Computed values

When an O atom (bonded to 2 In and 2 Zn; 2.92 Å from the defect) (the higher in coupling of 2 such) at an O vacancy (charge +2; the missing O was bonded to 2 In and 2 Zn; nearest metals Zn at 2.3 Å, Zn at 2.3 Å, In at 2.7 Å, In at 3.0 Å and Zn at 3.0 Å) in amorphous indium-zinc oxide (1:2 In:Zn) is calculated with HSE06 on r2SCAN geometries (remark: such values missed their lab check; a learned potential made the glass; the sign means little, as η is near 1), the ¹⁷O quadrupolar coupling constant C_Q is 1.16 MHz.

We ran LAK on r2SCAN geometries on an O atom (bonded to 4 In; 3.16 Å from the defect) at interstitial H (charge -1; as H on metal; nearest metals In at 1.7 Å, In at 3.1 Å, In at 3.1 Å, In at 3.2 Å and In at 3.5 Å) in a-In$_{2}$O$_{3}$ (remark: such values missed their lab check; a learned potential made the glass; usually not the lowest form at this charge; includes a lasting rearrangement of the glass) and found that its ¹⁷O quadrupolar coupling constant C_Q is -2.15 MHz.

We ran DFT-r2SCAN on an O atom (bonded to 1 In and 3 Zn; 3.34 Å from the defect) at interstitial H (charge -1; as a hydroxyl; nearest metals In at 2.2 Å, Zn at 2.3 Å, Zn at 2.3 Å, Zn at 2.5 Å and Zn at 2.8 Å) in amorphous indium-zinc oxide (1:1 In:Zn) (remark: such values missed their lab check; a learned potential made the glass; it may ionize in a larger cell; metals trap two of the electrons, and in HSE06 such forms are almost never as stable as charge +1) and found that its ¹⁷O quadrupolar coupling constant C_Q is 2.64 MHz and its electric field gradient asymmetry parameter is 0.23.

When an O atom (bonded to 2 In and 1 Zn at 1.86 to 2.15 Å) in amorphous indium gallium zinc oxide with an atomic ratio of In:Ga:Zn = 4:1:1 (defect-free, quenched sample 6) is calculated with r2SCAN with semicore states (remark: such values missed their lab check; a learned potential made the glass), the ¹⁷O quadrupolar coupling constant C_Q is 4.56 MHz.

When an O atom (bonded to 2 In and 1 Zn; 3.41 Å from the defect) at an O vacancy holding two H (charge +2; as one H on metal and a hydroxyl; the missing O was bonded to 2 In and 2 Zn; nearest metals Zn at 1.9 Å, In at 2.2 Å, In at 2.5 Å, Zn at 2.6 Å and Ga at 3.3 Å) in amorphous indium gallium zinc oxide with an atomic ratio of In:Ga:Zn = 1:1:2 is calculated with LAK on r2SCAN geometries (remark: such values missed their lab check; a learned potential made the glass), the ¹⁷O quadrupolar coupling constant C_Q is 3.81 MHz.

We ran DFT-r2SCAN on an O atom (bonded to 4 Zn; 3.99 Å from the defect) at an O vacancy holding one H (charge -1; as H on metal; the missing O was bonded to 5 Zn; nearest metals Zn at 2.0 Å, Zn at 2.0 Å, Zn at 2.2 Å, Zn at 2.4 Å and Zn at 2.5 Å) in amorphous gallium-zinc oxide (1:5 Ga:Zn) (remark: such values missed their lab check; a learned potential made the glass; it may ionize in a larger cell; metals trap two of the electrons, and in HSE06 such forms are almost never as stable as charge +1) and found that its ¹⁷O quadrupolar coupling constant C_Q is 2.23 MHz and its electric field gradient asymmetry parameter is 0.16.

When an O atom (bonded to 1 In and 2 Ga; 2.81 Å from the defect) at interstitial H (charge -1; as a hydroxyl; nearest metals In at 2.5 Å, In at 2.5 Å, Ga at 2.5 Å, Ga at 2.6 Å and In at 2.6 Å) in amorphous indium-gallium oxide (1:2 In:Ga) is calculated with DFT-r2SCAN (remark: such values missed their lab check; a learned potential made the glass; metals trap two of the electrons, and in HSE06 such forms are almost never as stable as charge +1), the ¹⁷O quadrupolar coupling constant C_Q is 4.63 MHz and the electric field gradient asymmetry parameter is 0.65.

When an O atom (bonded to 4 In; 2.60 Å from the defect) at interstitial H (charge -1; as H on metal; nearest metals Zn at 1.7 Å, In at 1.9 Å, Zn at 2.6 Å, In at 3.2 Å and In at 3.3 Å) in amorphous indium gallium zinc oxide with an atomic ratio of In:Ga:Zn = 5:1:3 is calculated with LAK on r2SCAN geometries (remark: such values missed their lab check; a learned potential made the glass; usually not the lowest form at this charge; includes a lasting rearrangement of the glass), the ¹⁷O quadrupolar coupling constant C_Q is 2.36 MHz.

We ran HSE06 on r2SCAN geometries on an O atom (bonded to 1 In and 2 Ga; 2.70 Å from the defect) at an O vacancy with one H 2.0 Å away (charge -1; as H on metal; the missing O was bonded to 1 In and 2 Ga; the metals nearest to the vacant site are In at 1.5 Å, Ga at 2.0 Å, Ga at 2.6 Å, Zn at 3.3 Å and Ga at 3.4 Å) in amorphous indium gallium zinc oxide with an atomic ratio of In:Ga:Zn = 2:3:1 (remark: such values missed their lab check; a learned potential made the glass; it may ionize in a larger cell; metals trap two of the electrons, and in HSE06 such forms are almost never as stable as charge +1; the sign means little, as η is near 1) and found that its ¹⁷O quadrupolar coupling constant C_Q is 3.27 MHz.

When an O atom (bonded to 3 Ga; 3.07 Å from the defect) at an O vacancy holding one H (charge -1; as H on metal; the missing O was bonded to 1 In and 2 Ga; nearest metals In at 1.8 Å, Ga at 2.0 Å, Ga at 2.2 Å, Ga at 3.3 Å and Ga at 3.5 Å) in amorphous indium-gallium oxide (1:5 In:Ga) is calculated with HSE06 on r2SCAN geometries (remark: such values missed their lab check; a learned potential made the glass; metals trap two of the electrons, and in HSE06 such forms are almost never as stable as charge +1), the ¹⁷O quadrupolar coupling constant C_Q is 5.21 MHz.

We ran DFT-r2SCAN on an O atom (bonded to 3 Ga; 2.76 Å from the defect) at interstitial H (charge +1; as a hydroxyl; nearest metals Zn at 2.4 Å, Ga at 2.4 Å, Zn at 2.4 Å, Ga at 2.6 Å and Zn at 3.0 Å) in amorphous gallium-zinc oxide (1:1 Ga:Zn) (remark: such values missed their lab check; a learned potential made the glass) and found that its ¹⁷O quadrupolar coupling constant C_Q is 6.11 MHz and its electric field gradient asymmetry parameter is 0.33.

We ran DFT-r2SCAN on an O atom (bonded to 3 Ga; 3.28 Å from the defect) at interstitial H (charge -1; as a hydroxyl; nearest metals Zn at 2.5 Å, Ga at 2.5 Å, Ga at 2.5 Å, Ga at 2.6 Å and Ga at 2.8 Å) in amorphous gallium-zinc oxide (5:1 Ga:Zn) (remark: such values missed their lab check; a learned potential made the glass; metals trap two of the electrons; includes a lasting rearrangement of the glass) and found that its ¹⁷O quadrupolar coupling constant C_Q is 4.45 MHz and its electric field gradient asymmetry parameter is 0.53.

When an O atom (bonded to 1 Ga and 2 Zn; 4.00 Å from the defect) at interstitial H (charge -1; as H on metal; nearest metals Zn at 1.6 Å, Zn at 1.7 Å, Zn at 2.0 Å, Zn at 2.7 Å and Zn at 3.4 Å) in amorphous gallium-zinc oxide (1:2 Ga:Zn) is calculated with HSE06 on r2SCAN geometries (remark: such values missed their lab check; a learned potential made the glass; usually not the lowest form at this charge), the ¹⁷O quadrupolar coupling constant C_Q is 4.63 MHz.

We ran DFT-r2SCAN on an O atom (bonded to 2 In and 1 Ga; 3.35 Å from the defect) at an O vacancy (charge +2; the missing O was bonded to 2 In and 1 Ga; nearest metals Ga at 2.1 Å, In at 2.4 Å, In at 2.4 Å, In at 3.5 Å and Ga at 3.7 Å) in amorphous indium gallium zinc oxide with an atomic ratio of In:Ga:Zn = 3:2:1 (remark: such values missed their lab check; a learned potential made the glass) and found that its ¹⁷O quadrupolar coupling constant C_Q is 5.47 MHz and its electric field gradient asymmetry parameter is 0.20.

We ran LAK on r2SCAN geometries on an O atom (of a hydroxyl; neighbours Ga at 1.87 Å (which has 4 O), In at 2.17 Å (5 O); H at 0.996 Å; 1.0 Å from the defect) at an O vacancy holding two H (charge +2; as one H on metal and a hydroxyl; the missing O was bonded to 1 Ga and 3 Zn; nearest metals Zn at 1.9 Å, Zn at 2.0 Å, Zn at 2.3 Å, Ga at 3.1 Å and Zn at 3.4 Å) in amorphous indium gallium zinc oxide with an atomic ratio of In:Ga:Zn = 2:1:3 (remark: such values missed their lab check; a learned potential made the glass; the sign means little, as η is near 1) and found that its ¹⁷O quadrupolar coupling constant C_Q is -4.24 MHz and its electric field gradient asymmetry parameter is 0.78.

We ran LAK on r2SCAN geometries on an O atom (bonded to 1 In, 1 Ga and 2 Zn; 3.93 Å from the defect) at interstitial H (charge +1; as a hydroxyl; nearest metals Zn at 2.5 Å, Zn at 2.6 Å, Ga at 3.3 Å, Zn at 3.4 Å and In at 3.4 Å) in low-density a-InGaZnO$_{4}$ model with ρ = 5.24 g·cm⁻³ (remark: such values missed their lab check; a learned potential made the glass; includes a lasting rearrangement of the glass; the sign means little, as η is near 1) and found that its ¹⁷O quadrupolar coupling constant C_Q is -3.04 MHz.

When an O atom (bonded to 1 Ga and 3 Zn; 3.59 Å from the defect) at interstitial H (charge -1; as a hydroxyl; nearest metals Zn at 2.6 Å, Zn at 2.6 Å, Zn at 2.6 Å, Ga at 2.7 Å and Zn at 2.7 Å) in amorphous indium gallium zinc oxide with an atomic ratio of In:Ga:Zn = 1:3:6 is calculated with HSE06 on r2SCAN geometries (remark: such values missed their lab check; a learned potential made the glass; metals trap two of the electrons, and in HSE06 such forms are almost never as stable as charge +1; includes a lasting rearrangement of the glass), the ¹⁷O quadrupolar coupling constant C_Q is -2.04 MHz.

We ran DFT-r2SCAN on an O atom (bonded to 2 Ga and 1 Zn; 2.95 Å from the defect) at an O vacancy (charge 0; the missing O was bonded to 2 Ga and 1 Zn; nearest metals Ga at 1.5 Å, Ga at 1.7 Å, Zn at 2.6 Å, Zn at 3.2 Å and Ga at 3.6 Å) in amorphous gallium-zinc oxide (2:1 Ga:Zn) (remark: such values missed their lab check; a learned potential made the glass) and found that its ¹⁷O quadrupolar coupling constant C_Q is 5.83 MHz and its electric field gradient asymmetry parameter is 0.44.

We ran LAK on r2SCAN geometries on an O atom (bonded to 3 Ga; 3.65 Å from the defect) at an O vacancy (charge +2; the missing O was bonded to 2 Ga and 1 Zn; nearest metals Ga at 1.6 Å, Ga at 2.4 Å, Zn at 2.7 Å, Ga at 3.0 Å and Ga at 3.5 Å) in amorphous indium gallium zinc oxide with an atomic ratio of In:Ga:Zn = 1:4:1 (remark: such values missed their lab check; a learned potential made the glass; includes a lasting rearrangement of the glass) and found that its ¹⁷O quadrupolar coupling constant C_Q is 5.05 MHz.

When an O atom (bonded to 1 In, 1 Ga and 2 Zn at 1.90 to 2.29 Å) in amorphous indium gallium zinc oxide with an atomic ratio of In:Ga:Zn = 2:1:1 (defect-free, quenched sample 8) is calculated with r2SCAN with semicore states (remark: such values missed their lab check; a learned potential made the glass), the ¹⁷O quadrupolar coupling constant C_Q is 3.81 MHz.

We ran DFT-r2SCAN on an O atom (bonded to 3 In and 1 Zn; 3.78 Å from the defect) at interstitial H (charge +1; as a hydroxyl; nearest metals In at 2.6 Å, In at 2.7 Å, In at 2.7 Å, Zn at 2.8 Å and In at 2.9 Å) in amorphous indium-zinc oxide (2:1 In:Zn) (remark: such values missed their lab check; a learned potential made the glass; includes a lasting rearrangement of the glass) and found that its ¹⁷O quadrupolar coupling constant C_Q is 3.79 MHz and its electric field gradient asymmetry parameter is 0.39.

When an O atom (bonded to 1 Ga and 3 Zn; to 1 Ga and 2 Zn without the defect; 3.43 Å from the defect) at interstitial H (charge -1; as a hydroxyl; nearest metals In at 2.7 Å, Zn at 2.7 Å, Ga at 2.8 Å, Zn at 2.8 Å and Zn at 3.3 Å) in amorphous indium gallium zinc oxide with an atomic ratio of In:Ga:Zn = 5:1:6 is calculated with HSE06 on r2SCAN geometries (remark: such values missed their lab check; a learned potential made the glass; it may ionize in a larger cell; metals trap two of the electrons, and in HSE06 such forms are almost never as stable as charge +1; the sign means little, as η is near 1), the ¹⁷O quadrupolar coupling constant C_Q is -3.15 MHz.

We ran DFT-r2SCAN on an O atom (bonded to 1 In, 1 Ga and 1 Zn; 2.85 Å from the defect) at an O vacancy holding one H (charge +1; as H on metal; the missing O was bonded to 2 In and 1 Ga; nearest metals In at 1.9 Å, In at 2.1 Å, Ga at 2.8 Å, Zn at 3.3 Å and Ga at 3.4 Å) in amorphous indium gallium zinc oxide with an atomic ratio of In:Ga:Zn = 1:3:2 (remark: such values missed their lab check; a learned potential made the glass) and found that its ¹⁷O quadrupolar coupling constant C_Q is 5.13 MHz and its electric field gradient asymmetry parameter is 0.39.

When an O atom (of a hydroxyl; neighbours Ga at 1.96 Å (which has 5 O), In at 2.26 Å (6 O), In at 2.26 Å (6 O); H at 1.004 Å; 1.0 Å from the defect) at interstitial H (charge +1; as a hydroxyl; nearest metals Ga at 2.5 Å, Ga at 2.5 Å, Zn at 2.6 Å, In at 2.7 Å and In at 2.7 Å) in amorphous indium gallium zinc oxide with an atomic ratio of In:Ga:Zn = 2:1:2 is calculated with DFT-r2SCAN (remark: such values missed their lab check; a learned potential made the glass; includes a lasting rearrangement of the glass), the ¹⁷O quadrupolar coupling constant C_Q is -3.69 MHz and the electric field gradient asymmetry parameter is 0.55.

When an O atom (bonded to 4 Zn; 3.06 Å from the defect) at an O vacancy holding one H (charge +1; as H on metal; the missing O was bonded to 1 In and 3 Zn; nearest metals In at 1.8 Å, Zn at 2.1 Å, Zn at 2.2 Å, Zn at 2.2 Å and In at 3.3 Å) in amorphous In-Zn oxide (In:Zn = 1:3) is calculated with HSE06 on r2SCAN geometries (remark: such values missed their lab check; a learned potential made the glass), the ¹⁷O quadrupolar coupling constant C_Q is -2.17 MHz.

When an O atom (bonded to 4 Ga; to 3 Ga without the defect; 2.78 Å from the defect) at an O vacancy (charge +2; the missing O was bonded to 3 Ga; nearest metals Ga at 1.9 Å, Ga at 2.2 Å, Ga at 2.9 Å, Ga at 3.0 Å and Ga at 3.2 Å) in a-Ga$_{2}$O$_{3}$ is calculated with DFT-r2SCAN (remark: such values missed their lab check; a learned potential made the glass; includes a lasting rearrangement of the glass), the ¹⁷O quadrupolar coupling constant C_Q is 3.70 MHz and the electric field gradient asymmetry parameter is 0.65.

When an O atom (bonded to 3 In; 2.70 Å from the defect) at interstitial H (charge +1; as a hydroxyl; nearest metals In at 2.6 Å, In at 2.7 Å, In at 2.7 Å, In at 2.8 Å and In at 2.8 Å) in amorphous indium-zinc oxide (5:1 In:Zn) is calculated with HSE06 on r2SCAN geometries (remark: such values missed their lab check; a learned potential made the glass), the ¹⁷O quadrupolar coupling constant C_Q is 5.14 MHz.

When an O atom (bonded to 1 In and 2 Ga; 3.67 Å from the defect) at interstitial H (charge +1; as a hydroxyl; nearest metals Ga at 2.5 Å, In at 2.7 Å, In at 2.8 Å, Ga at 3.1 Å and In at 3.1 Å) in amorphous In-Ga oxide (In:Ga = 2:1) is calculated with HSE06 on r2SCAN geometries (remark: such values missed their lab check; a learned potential made the glass; includes a lasting rearrangement of the glass), the ¹⁷O quadrupolar coupling constant C_Q is -4.81 MHz.

We ran DFT-r2SCAN on an O atom (bonded to 3 In and 1 Ga; 2.84 Å from the defect) at an O vacancy (charge 0; the missing O was bonded to 3 In and 1 Ga; nearest metals In at 1.7 Å, In at 2.0 Å, Ga at 2.4 Å, In at 2.7 Å and In at 3.6 Å) in amorphous In-Ga oxide (In:Ga = 3:1) (remark: such values missed their lab check; a learned potential made the glass; the sign means little, as η is near 1) and found that its ¹⁷O quadrupolar coupling constant C_Q is 2.38 MHz and its electric field gradient asymmetry parameter is 0.94.